Calculated properties

| crystal | space group | functional | result |
|---|---|---|---|
| ScTi2Fe9 | R-3m | DFT-r2SCAN | field gradient Vzz (Sc) 2.90 ×10²¹ V/m²; field gradient's asymmetry (Sc) 0.00; quadrupole coupling size (Sc) 15.4 MHz; highest NQR line (Sc) 3.30 MHz; field gradient Vzz (Ti) 0.39 ×10²¹ V/m²; field gradient's asymmetry (Ti) 0.00 |
| MgSeO4 | Cmcm | DFT-r2SCAN | hole mass (along a) 1.2 m_e; hole mass (along c) 3.3 m_e; hole mass (along b) 9.9 m_e |
| Cu2Au4Zn5 | P2/m | DFT-r2SCAN | permittivity at 633 nm (ε1) -8.9; permittivity at 633 nm (ε2) 17 |
| LaO(O2) | Cmcm | DFT-r2SCAN | electron density of states mass 5.8 m_e; effective density of conduction states at 300 K 3.5e+20 per cm³; distance to the next conduction band of its spin 0.15 eV; hole mass 4.5 m_e; hole density of states mass 6.3 m_e; effective density of valence states at 300 K 3.9e+20 per cm³ |
| Rb2CrCl4F2 | Fmmm | DFT-HSE06 | computed band gap 1.9 eV |
| VMnRu2 | P4/mmm | DFT-r2SCAN | site moments (V) 0.21 μB; site moments (Mn) 3.50 μB; site moments (Ru) 0.05 μB |
| Ga2BiSb | I-42d | r2SCAN+rVV10 | interband ε2 (0.5 eV) 3.7; interband ε2 (0.75 eV) 4.2; interband ε2 (1 eV) 5.5; interband ε2 (1.25 eV) 11; interband ε2 (1.5 eV) 24; interband ε2 (2 eV) 16 |
| LaIrAl3 | I4mm | DFT-r2SCAN | width of hyperbolic range 0.00 eV; mean interband ε2 from 800 to 2500 nm 43 |
| Zr4AuGe | P4/mcc | DFT-r2SCAN | interband ε2 (0.5 eV) 76; interband ε2 (0.75 eV) 56; interband ε2 (1 eV) 40; interband ε2 (1.25 eV) 26; interband ε2 (1.5 eV) 22; interband ε2 (2 eV) 21 |
| Y2CoPtSi4 | Amm2 | DFT-r2SCAN | resistivity times mean free path along worst axis 40.7 ×10⁻¹⁶ Ω m² |
| KTl2TmCl6 | R-3 | r2SCAN+rVV10 | distance to the next valence band 0.06 eV |
| Hf2TiPd4P4 | Pm | DFT-r2SCAN | electrons per atom (filled shells, P 3p) 3.8; band centre from the Fermi level (filled shells, P 3p) -4.43 eV |